Simulation summary

1. the reaction TiF2* → TiF* + F* on Si-terminated C54-TiSi2(111): r²SCAN+rVV10//rev-vdW-DF2 (remark: the same calculation in rev-vdW-DF2 missed its lab check) forward barrier E_a,fwd, referenced to the adsorbed reactant 0.41 eV